Calculated properties

Task: estimate the r²SCAN result for BaSnCu2P2 (space group P-3m1).
Answer: density 5.889 g/cc, mean nearest-neighbor separation 2.619 Å, a 4.068 Å, lattice parameter c 8.758 Å and ⟨d<sub>NN</sub>⟩ (Sn site, 12-fold coordination) 3.075 Å

Q: What does GGA-PBEsol give for Lu<sub>2</sub>Cu<sub>2</sub>SrPbS<sub>6</sub> (space group #38) (+0.75% strain applied along the [100] axis)?
A: The atomic volume is 20 A^3/atom.

Task: estimate the GGA-PBEsol result for GeCPb<sub>6</sub> (space group #35).
Answer: E<sub>form</sub> 0.5 eV/atom

Q: What does mBEEF give for Sr<sub>2</sub>Rh<sub>4</sub>NiSb<sub>3</sub> (space group #115)?
A: The theoretical band gap E<sub>g</sub> is 0.0 eV.

Task: estimate the rMS-RPBEl result for Ti6IrBi (space group Pm-3) (at 6 GPa).
Answer: atomic volume 16 A^3/atom

Task: estimate the B3PW91 result for ScB<sub>3</sub>N<sub>4</sub> (space group #38) (chemically ordered, Imm2) (remark: doubtful: it includes the strain energy of another functional's geometry).
Answer: energy relative to the P-43m ordering -225.2 meV per atom

Task: estimate the BLYP result for Ga<sub>4</sub>Al<sub>2</sub>N<sub>3</sub>AsP<sub>2</sub> (space group #146).
Answer: N(E) within ~0.4 eV of E<sub>F</sub> 0.079 states/eV per atom

Q: What does GGA-PBEsol give for LaBi4ScO9 (space group Cm)?
A: The mean radius of the first coordination shell around the bismuth site is 2.472 Å.

Task: estimate the PET-MAD-S 1.6 (machine-learned potential) result for SrPdAs (space group P-6m2) (on the lattice of BaPdAs).
Answer: bulk modulus B<sub>0</sub> 51 GPa

Task: estimate the GGA-PBEsol result for TiVInC (space group #186).
Answer: N(E) within ~0.2 eV of E<sub>F</sub> 0.603 states/eV per atom, G<sub>H</sub> 95.10 GPa, E<sub>Hill</sub> 233.1 GPa, elastic constant C<sub>11</sub> 253.2 GPa, elastic constant C<sub>12</sub> 49.06 GPa and elastic constant C<sub>13</sub> 103.9 GPa

Q: What does SevenNet-0+D3(BJ) (machine-learned potential) give for C10H2F2O2S2 (space group C2/c)?
A: The bulk modulus B<sub>0</sub> is 9 GPa.

Q: What does TASK give for Sr<sub>3</sub>TiFe<sub>2</sub>O<sub>9</sub> (space group #123) (+0.8% strain applied along the [110] axis)?
A: The total magnetic moment per atom is 0.5 μ_B/atom.